Computed values

Crystal  Symmetry  Theory  Result
ordered MgTe0.75S0.25  I-42m  HSE06  calculated lowest direct bandgap 3.07 eV
Sc6Co5  I4/mmm  PBEsol  crystal density 5.48 g/cm3; energy relative to competing phases 10 meV atom⁻¹; density of states at the Fermi level 0.53 per eV per atom